{"compound": "RbNdP4O12", "space_group": "C2/c", "method": "r2SCAN shifted to the HSE06 gap", "refractive index n (λ → ∞)": 1.60, "electronic dielectric constant": 2.57, "n at 589 nm": 1.61, "birefringence Δn at long wavelengths": 0.026, "Δn(589 nm)": 0.027, "ν_d": 78}
{"compound": "CaPb₂TeO₆", "space_group": "No. 14", "method": "r2SCAN shifted to the HSE06 gap with spin–orbit coupling", "refractive index n (λ → ∞)": 2.19, "electronic dielectric constant": 4.80, "n at 589 nm": 2.27, "birefringence Δn at long wavelengths": 0.050, "Δn(589 nm)": 0.060, "ν_d": 20}
{"compound": "AgBiSCl₂", "space_group": "No. 63", "method": "r2SCAN shifted to the HSE06 gap", "refractive index n (λ → ∞)": 2.48, "electronic dielectric constant": 6.15, "n at 589 nm": 2.67, "birefringence Δn at long wavelengths": 0.107, "Δn(589 nm)": 0.143, "direct absorption onset at α = 1 μm⁻¹ [eV]": 2.66}
{"compound": "AgAuAl₂Te₄", "space_group": "No. 121", "method": "r2SCAN+rVV10 shifted to the HSE06 gap", "refractive index n (λ → ∞)": 2.92, "electronic dielectric constant": 8.51, "n at 589 nm": 3.36, "birefringence Δn at long wavelengths": 0.095, "Δn(589 nm)": 0.212, "direct absorption onset at α = 1 μm⁻¹ [eV]": 1.24}